When Ru2LaGe2 [I4/mmm] is calculated with r2SCAN meta-GGA, the density of states within about 0.2 eV of the Fermi level is 0.408 states/eV per atom, the Drude plasma energy (mean over directions) is 4.014 eV, the Drude plasma energy (in the basal plane) is 3.201 eV, the Drude plasma energy (along c) is 5.277 eV, the resistivity times mean free path, ρλ (mean over directions) is 17.44 10⁻¹⁶ Ω m² and the resistivity times mean free path, ρλ (in the basal plane) is 26.31 10⁻¹⁶ Ω m².